## Cd2HgZn3S6 in P3m1, Cu substituting for Zn (site 1 of 3), 1 in 12
DD-RSH-CAM results
calculated highest occupied to lowest unoccupied eigenvalue gap: 0.000 eV

## trigonal Si2Te3 in P-31m, no. 162, free-standing 2D crystal, number of layers: 3
HSE06 results
density of states within about 0.2 eV of the Fermi energy: 0.297 states/eV per atom

## triclinic Ta2NbMo2S10 in P1, no. 1, substitutional I on the S site (I_S) (site 5 of 10), substituted fraction x = 1/20
r2SCAN+rVV10+SOC results
remark: doubtful: it includes the strain energy of another functional's geometry
substitution energy: 0.5 eV

## Hf10MoGe5 in Amm2, far pair
r²SCAN results
remark: doubtful
energy change ΔE on forming the pair from isolated defects: 0.392 eV

## cubic perovskite BaZrO3, substitutional Br on the O site (Br_O), substituted fraction x = 1/24
r2SCAN+D3(BJ)-ATM results
remark: doubtful
total spin moment ms of the cell: 0.001 Bohr magnetons
maximum local spin moment: 0.018 Bohr magnetons

## (100)-oriented tetragonal SrIr2In2 surface in P4/nmm, no. 129, 4.5 Å thick layer
r²SCAN results
work function φ: 3.1 eV

## (11-20)-oriented rhombohedral InGaNAs surface in R3m, no. 160, 5.6 Å thick layer
PBEsol results
ionisation energy: 4.9 eV

## (001)-oriented orthorhombic InAu3Sn surface in Pmmn, no. 59, 9.8 Å thick layer
GAM results
work function φ: 4.2 eV

## rhombohedral KTe3O6F in R-3, no. 148
DD-r2SCANH results
calculated largest Eg near the Fermi energy: 5.561 eV
calculated highest occupied to lowest unoccupied eigenvalue gap: 5.561 eV

## (110)-oriented monoclinic Mg2Si3O8 surface in C2/m, no. 12, 9.4 Å thick layer
r²SCAN results
calculated minimum vertical band gap: 5.128 eV

## LaFeF6 in Fm-3m, (001) surface, 4.3 Å film
PBEsol results
surface energy per unit area: 0.6 J/m2

## (11-20)-oriented rhombohedral Fe2Co3Ni2 surface in R3m, no. 160, 3.7 Å thick layer
r2SCAN+rVV10 results
total magnetic moment per atom: 1.9 μ_B/atom